Rb2C2O4 (Pbam), (211) surface | r²SCAN | surface energy σ: 0.28 J m⁻²
Ba2NiIrO6 (I4/mmm) | r²SCAN+U | modulus of rigidity (G): 74 GPa | elastic modulus (E): 187 GPa
tetragonal SnZr<sub>3</sub> (P4/mmm), nonmagnetic calculation | r²SCAN | mass density: 7.07 g/cm3 | energy of cohesion: 5.44 eV/atom | DOS(E<sub>F</sub>): 1.013 per eV per atom
Zr2N2Te (P21/m) | r²SCAN+D4 | modulus of rigidity (G): 37 GPa | elastic modulus (E): 99 GPa
tetragonal TiAlLaSrO<sub>6</sub> (I-4) | r²SCAN | formation enthalpy: -3.53 eV/atom
orthorhombic Si<sub>4</sub>ON<sub>4</sub>H<sub>2</sub> (Cmc2<sub>1</sub>) | r²SCAN+D4 | magnetic moment per atom: 0.00 μB/atom
monoclinic MoScMgNaO<sub>6</sub> (C2) | r²SCAN | formation enthalpy: -2.63 eV/atom
orthorhombic Mg<sub>2</sub>Lu (Cmcm) | r²SCAN (remark: the magnetic order is undecided) | maximum local magnetic moment: 0.21 μB | saturation magnetic polarisation J<sub>s</sub>: 0.05 T | magnitude of the spin polarization at the Fermi level: 20 % | ferromagnetic stabilization energy relative to the lowest competing magnetic order: 2 meV per magnetic atom